Computed values

PBE+D3 gives (NO2)BrF6 (Cm) a net magnetization of 0.00 μ_B/atom.

r2SCAN+rVV10 predicts that La3MnBi5 (P6_3/mcm) has a net magnetization of 0.43 μ_B/atom.

r2SCAN gives Ba5In2Ga3Bi (P-6m2) a net magnetization of 0.00 μ_B/atom.

r2SCAN+rVV10 predicts that Ba2H2BrF (P3m1) has a net magnetization of 0.00 μ_B/atom.

PBEsol predicts that Ca3Hg4Po (R-3m) has a net magnetization of 0.00 μ_B/atom.

r2SCAN+rVV10 gives Cs3Tl5 (R3m) a net magnetization of 0.00 μ_B/atom.

r2SCAN+rVV10 predicts that KLi2LaCl6 (P312) has a net magnetization of 0.00 μ_B/atom.

r2SCAN+rVV10 predicts that ZrCl4 (Fdd2) has a net magnetization of 0.00 μ_B/atom.

r2SCAN+rVV10 predicts that AlPO4 (C2221) has a net magnetization of 0.00 μ_B/atom.

r2SCAN gives ordered Mg2.5Cd0.5TeO6 (P1) a net magnetization of 0.00 μ_B/atom.

r2SCAN gives CaPdHg2 (Fm-3m) a net magnetization of 0.00 μ_B/atom.

r2SCAN+rVV10 predicts that SrZnPF (P4/nmm) has a net magnetization of 0.00 μ_B/atom.

r2SCAN+rVV10 predicts that antifluorite K2O has a net magnetization of 0.00 μ_B/atom.

r2SCAN predicts that K4LiNb3O10 (Cm) has a net magnetization of 0.00 μ_B/atom.

r2SCAN gives ZrIrSn (P-62m) a net magnetization of 0.00 μ_B/atom.

r2SCAN gives IrSn2 (Fm-3m) a net magnetization of 0.00 μ_B/atom.